First-principles data

- Al(N(CH3)2)3 adsorbed on Al-terminated γ-TiAl(110): optB88-vdW//rev-vdW-DF2 (remark: the same calculation in rev-vdW-DF2 missed its lab check on binding energies) adsorption free energy in the harmonic approximation at 200 °C and 10 Pa -1.19 eV, adsorption free energy in the harmonic approximation at 300 °C and 10 Pa -0.87 eV, adsorption free energy in the harmonic approximation at 400 °C and 10 Pa -0.55 eV
- TaF4 adsorbed on Al-terminated Al3Ta(110): RPBE//rev-vdW-DF2 (remark: the same calculation in rev-vdW-DF2 missed its lab check on binding energies) adsorption free energy in the harmonic approximation at 200 °C and 10 Pa -0.51 eV, adsorption free energy in the harmonic approximation at 300 °C and 10 Pa -0.22 eV, adsorption free energy in the harmonic approximation at 400 °C and 10 Pa 0.06 eV
- SiHBr3 adsorbed on Si-terminated C49-TiSi2(021) (axes a < c < b): r2SCAN+rVV10//rev-vdW-DF2 (remark: the same calculation in rev-vdW-DF2 missed its lab check on binding energies) adsorption free energy in the harmonic approximation at 200 °C and 10 Pa 0.86 eV, adsorption free energy in the harmonic approximation at 300 °C and 10 Pa 1.11 eV, adsorption free energy in the harmonic approximation at 400 °C and 10 Pa 1.37 eV
- AlH2(acac)* on Cu(111), acac: acetylacetonate: rev-vdW-DF2 (remark: this method missed its lab check on binding energies; some starts fell apart, so it may be short-lived) adsorption free energy in the harmonic approximation at 200 °C and 10 Pa -0.07 eV, adsorption free energy in the harmonic approximation at 300 °C and 10 Pa 0.20 eV, adsorption free energy in the harmonic approximation at 400 °C and 10 Pa 0.48 eV
- MoO2Cl on the Mo/Si-terminated (110) surface of tetragonal MoSi2: rev-vdW-DF2 (remark: this method missed its lab check on binding energies) adsorption free energy in the harmonic approximation at 200 °C and 10 Pa -3.01 eV, adsorption free energy in the harmonic approximation at 300 °C and 10 Pa -2.71 eV, adsorption free energy in the harmonic approximation at 400 °C and 10 Pa -2.42 eV
- SiF4 adsorbed on W(110): rev-vdW-DF2 (remark: this method missed its lab check on binding energies) adsorption free energy in the harmonic approximation at 200 °C and 10 Pa 0.85 eV, adsorption free energy in the harmonic approximation at 300 °C and 10 Pa 1.06 eV, adsorption free energy in the harmonic approximation at 400 °C and 10 Pa 1.26 eV
- adsorbed HF on Ni/Si-terminated NiSi(111): r2SCAN+rVV10//rev-vdW-DF2 (remark: the same calculation in rev-vdW-DF2 missed its lab check on binding energies) adsorption free energy in the harmonic approximation at 200 °C and 10 Pa 0.66 eV, adsorption free energy in the harmonic approximation at 300 °C and 10 Pa 0.85 eV, adsorption free energy in the harmonic approximation at 400 °C and 10 Pa 1.04 eV
- adsorbed N2 on β-phase Mo2N(001) with a mixed Mo–N termination: rev-vdW-DF2 (remark: this method missed its lab check on binding energies) adsorption free energy in the harmonic approximation at 200 °C and 10 Pa -0.22 eV, adsorption free energy in the harmonic approximation at 300 °C and 10 Pa 0.03 eV, adsorption free energy in the harmonic approximation at 400 °C and 10 Pa 0.29 eV
- BCl3 adsorbed on the Mo(111) surface: r2SCAN+rVV10//rev-vdW-DF2 (remark: the same calculation in rev-vdW-DF2 missed its lab check on binding energies) adsorption free energy in the harmonic approximation at 200 °C and 10 Pa -1.69 eV, adsorption free energy in the harmonic approximation at 300 °C and 10 Pa -1.44 eV, adsorption free energy in the harmonic approximation at 400 °C and 10 Pa -1.21 eV
- CH3CHCH2 adsorbed on the Si-terminated NiSi2(111) surface: r2SCAN+rVV10//rev-vdW-DF2 (remark: the same calculation in rev-vdW-DF2 missed its lab check on binding energies) adsorption free energy in the harmonic approximation at 200 °C and 10 Pa 0.13 eV, adsorption free energy in the harmonic approximation at 300 °C and 10 Pa 0.40 eV, adsorption free energy in the harmonic approximation at 400 °C and 10 Pa 0.68 eV
- CH3CH2NHCH3 adsorbed on the Ir(111) surface: r2SCAN+rVV10//rev-vdW-DF2 (remark: the same calculation in rev-vdW-DF2 missed its lab check on binding energies) adsorption free energy in the harmonic approximation at 200 °C and 10 Pa -0.46 eV, adsorption free energy in the harmonic approximation at 300 °C and 10 Pa -0.19 eV, adsorption free energy in the harmonic approximation at 400 °C and 10 Pa 0.08 eV
- Cl adatom on the Al-terminated (100) surface of RuAl: rev-vdW-DF2 (remark: this method missed its lab check on binding energies) adsorption free energy in the harmonic approximation at 200 °C and 10 Pa -3.26 eV, adsorption free energy in the harmonic approximation at 300 °C and 10 Pa -3.06 eV, adsorption free energy in the harmonic approximation at 400 °C and 10 Pa -2.86 eV
- Al(Me-amd)(C2H5)2 on IrAl(110) terminated by both Al and Ir, Me-amd: N,N'-dimethylacetamidinate: r2SCAN+rVV10//rev-vdW-DF2 (remark: the same calculation in rev-vdW-DF2 missed its lab check on binding energies) adsorption free energy in the harmonic approximation at 200 °C and 10 Pa -0.65 eV, adsorption free energy in the harmonic approximation at 300 °C and 10 Pa -0.28 eV, adsorption free energy in the harmonic approximation at 400 °C and 10 Pa 0.08 eV
- H2O on the Ru/Si-terminated CsCl-type RuSi(110) surface: rev-vdW-DF2 (remark: this method missed its lab check on binding energies) adsorption free energy in the harmonic approximation at 200 °C and 10 Pa 0.61 eV, adsorption free energy in the harmonic approximation at 300 °C and 10 Pa 0.82 eV, adsorption free energy in the harmonic approximation at 400 °C and 10 Pa 1.02 eV
- Ir(CH2CHCH2)3 adsorbed on Si-terminated IrSi(011) (axes b < a < c): rev-vdW-DF2 (remark: this method missed its lab check on binding energies) adsorption free energy in the harmonic approximation at 200 °C and 10 Pa -0.79 eV, adsorption free energy in the harmonic approximation at 300 °C and 10 Pa -0.49 eV, adsorption free energy in the harmonic approximation at 400 °C and 10 Pa -0.19 eV
- NO adsorbed on Si-terminated CoSi2(111): rev-vdW-DF2 (remark: this method missed its lab check on binding energies) adsorption free energy in the harmonic approximation at 200 °C and 10 Pa -0.48 eV, adsorption free energy in the harmonic approximation at 300 °C and 10 Pa -0.22 eV, adsorption free energy in the harmonic approximation at 400 °C and 10 Pa 0.04 eV
- SiO adsorbed on the Ru(10-15) surface: r2SCAN+rVV10//rev-vdW-DF2 (remark: the same calculation in rev-vdW-DF2 missed its lab check on binding energies) adsorption free energy in the harmonic approximation at 200 °C and 10 Pa -3.57 eV, adsorption free energy in the harmonic approximation at 300 °C and 10 Pa -3.32 eV, adsorption free energy in the harmonic approximation at 400 °C and 10 Pa -3.07 eV
- Al(C2H5)I2(ads) on Al-terminated CuAl2(001), θ phase: r2SCAN+rVV10//rev-vdW-DF2 (remark: the same calculation in rev-vdW-DF2 missed its lab check on binding energies) adsorption free energy in the harmonic approximation at 200 °C and 10 Pa -0.57 eV, adsorption free energy in the harmonic approximation at 300 °C and 10 Pa -0.29 eV, adsorption free energy in the harmonic approximation at 400 °C and 10 Pa -0.02 eV
- HF adsorbed on δ-Ni2Si(100) (b < a < c setting) with Ni termination: RPBE//rev-vdW-DF2 (remark: the same calculation in rev-vdW-DF2 missed its lab check on binding energies) adsorption free energy in the harmonic approximation at 200 °C and 10 Pa 0.91 eV, adsorption free energy in the harmonic approximation at 300 °C and 10 Pa 1.11 eV, adsorption free energy in the harmonic approximation at 400 °C and 10 Pa 1.30 eV
- adsorbate cyclo[CH(CH3)CH2CH2CH2CH2] on an Al3Sc(111) slab with Al and Sc both in the terminating layer: rev-vdW-DF2 (remark: this method missed its lab check on binding energies) adsorption free energy in the harmonic approximation at 200 °C and 10 Pa 0.65 eV, adsorption free energy in the harmonic approximation at 300 °C and 10 Pa 0.89 eV, adsorption free energy in the harmonic approximation at 400 °C and 10 Pa 1.13 eV
- adsorbed CH3CH(CH3)NC(CH3)NC(CH3)CH3 on Co/Si-terminated CoSi(100): optB88-vdW//rev-vdW-DF2 (remark: the same calculation in rev-vdW-DF2 missed its lab check on binding energies) adsorption free energy in the harmonic approximation at 200 °C and 10 Pa -1.08 eV, adsorption free energy in the harmonic approximation at 300 °C and 10 Pa -0.74 eV, adsorption free energy in the harmonic approximation at 400 °C and 10 Pa -0.39 eV
- HBr adsorbed on the Al-terminated Al3Ti(110) surface: rev-vdW-DF2 (remark: this method missed its lab check on binding energies) adsorption free energy in the harmonic approximation at 200 °C and 10 Pa 0.71 eV, adsorption free energy in the harmonic approximation at 300 °C and 10 Pa 0.91 eV, adsorption free energy in the harmonic approximation at 400 °C and 10 Pa 1.11 eV
- CH3CH2CH2CH3 adsorbed on the Rh(211) surface: r2SCAN+rVV10//rev-vdW-DF2 (remark: the same calculation in rev-vdW-DF2 missed its lab check on binding energies; the slab's lower magnetic state isn't used) adsorption free energy in the harmonic approximation at 200 °C and 10 Pa 0.25 eV, adsorption free energy in the harmonic approximation at 300 °C and 10 Pa 0.48 eV, adsorption free energy in the harmonic approximation at 400 °C and 10 Pa 0.70 eV
- NbCp(CO)4 adsorbed on Si-terminated NbSi2(10-12): optB88-vdW//rev-vdW-DF2 (remark: the same calculation in rev-vdW-DF2 missed its lab check on binding energies; some starts fell apart, so it may be short-lived) adsorption free energy in the harmonic approximation at 200 °C and 10 Pa 0.03 eV, adsorption free energy in the harmonic approximation at 300 °C and 10 Pa 0.35 eV, adsorption free energy in the harmonic approximation at 400 °C and 10 Pa 0.66 eV
- adsorbed Co(CO)3(NO) on Al/Co-terminated CoAl(110): r2SCAN+rVV10//rev-vdW-DF2 (remark: the same calculation in rev-vdW-DF2 missed its lab check on binding energies; some starts fell apart, so it may be short-lived; the slab's lower magnetic state isn't used) adsorption free energy in the harmonic approximation at 200 °C and 10 Pa -1.80 eV, adsorption free energy in the harmonic approximation at 300 °C and 10 Pa -1.50 eV, adsorption free energy in the harmonic approximation at 400 °C and 10 Pa -1.21 eV
- Al(C2H5)2(EtCp) adsorbed on Al/Ni-terminated NiAl(110): r2SCAN+rVV10//rev-vdW-DF2 (remark: the same calculation in rev-vdW-DF2 missed its lab check on binding energies; a bond is so stretched that an adsorbate may be little more than its pieces; some starts fell apart, so it may be short-lived) adsorption free energy in the harmonic approximation at 200 °C and 10 Pa -0.23 eV, adsorption free energy in the harmonic approximation at 300 °C and 10 Pa 0.08 eV, adsorption free energy in the harmonic approximation at 400 °C and 10 Pa 0.38 eV
- WOF(ads) on Si-terminated WSi2(112), tetragonal phase: optB88-vdW//rev-vdW-DF2 (remark: the same calculation in rev-vdW-DF2 missed its lab check on binding energies) adsorption free energy in the harmonic approximation at 200 °C and 10 Pa -4.30 eV, adsorption free energy in the harmonic approximation at 300 °C and 10 Pa -4.01 eV, adsorption free energy in the harmonic approximation at 400 °C and 10 Pa -3.72 eV
- MoF3 adsorbed on the Si-terminated Mo5Si3(110) surface: RPBE//rev-vdW-DF2 (remark: the same calculation in rev-vdW-DF2 missed its lab check on binding energies) adsorption free energy in the harmonic approximation at 200 °C and 10 Pa -0.65 eV, adsorption free energy in the harmonic approximation at 300 °C and 10 Pa -0.36 eV, adsorption free energy in the harmonic approximation at 400 °C and 10 Pa -0.07 eV